DFT results

## sodium superoxide (No. 58)
r²SCAN results
gap slope with pressure: -2.7 meV/GPa
calculated gap slope with log volume: 0.09 eV
calculated least direct gap slope with log volume: 0.17 eV
log moment slope with log volume: 0.20
hydrostatic bulk modulus: 33.6 GPa

## Y2Ni2O7 (No. 227)
r²SCAN+U results
gap slope with pressure: 10.9 meV/GPa
calculated gap slope with log volume: -2.26 eV
calculated least direct gap slope with log volume: -2.26 eV
hydrostatic bulk modulus: 207 GPa

## SrZnCr(PO4)2 (No. 2)
r²SCAN+U results
gap slope with pressure: 18.6 meV/GPa
calculated gap slope with log volume: -1.57 eV
calculated least direct gap slope with log volume: -1.66 eV
log moment slope with log volume: 0.08
hydrostatic bulk modulus: 84.6 GPa

## Ba3InRhO6 (No. 167)
r²SCAN results
gap slope with pressure: 41.7 meV/GPa
calculated gap slope with log volume: -4.65 eV
calculated least direct gap slope with log volume: -4.98 eV
hydrostatic bulk modulus: 111 GPa

## SrYAlSe4 (P21/m)
r²SCAN+rVV10 results
gap slope with pressure: -75.4 meV/GPa
calculated gap slope with log volume: 3.06 eV
calculated least direct gap slope with log volume: 1.35 eV
hydrostatic bulk modulus: 40.6 GPa

## nickel niobate (No. 12)
r²SCAN+U results
gap slope with pressure: -13.3 meV/GPa
calculated gap slope with log volume: 2.41 eV
calculated least direct gap slope with log volume: 1.19 eV
log moment slope with log volume: 0.09
hydrostatic bulk modulus: 180 GPa

## lithium hexafluorotantalate (No. 148)
r²SCAN results
gap slope with pressure: 60.2 meV/GPa
calculated gap slope with log volume: -0.57 eV
calculated least direct gap slope with log volume: -0.57 eV
hydrostatic bulk modulus: 9.5 GPa

## Ca5CdO6 (No. 12)
r²SCAN results
gap slope with pressure: 49.2 meV/GPa
calculated gap slope with log volume: -5.96 eV
calculated least direct gap slope with log volume: -7.07 eV
hydrostatic bulk modulus: 121 GPa

## BaSr7Ti8O24 (No. 221)
r²SCAN results
gap slope with pressure: 12.2 meV/GPa
calculated gap slope with log volume: -2.29 eV
hydrostatic bulk modulus: 188 GPa

## double perovskite strontium magnesium molybdate (No. 87)
r²SCAN results
gap slope with pressure: 10.2 meV/GPa
calculated gap slope with log volume: -1.46 eV
calculated least direct gap slope with log volume: -1.44 eV
hydrostatic bulk modulus: 143 GPa

## AgBiSeS (No. 186)
r²SCAN+rVV10 results
gap slope with pressure: 6.7 meV/GPa
calculated gap slope with log volume: -0.42 eV
calculated least direct gap slope with log volume: -1.07 eV
hydrostatic bulk modulus: 62.6 GPa

## alpha-cobalt(II) iodide
r²SCAN+U+rVV10 results
gap slope with pressure: -49.5 meV/GPa
calculated gap slope with log volume: 0.95 eV
calculated least direct gap slope with log volume: 0.99 eV
log moment slope with log volume: 0.06
hydrostatic bulk modulus: 19.2 GPa
lab value: pressure slope of the gap -82 meV/GPa (single crystal, 298 K, charge-transfer gap, linear fit under pressure, near-IR absorption edge)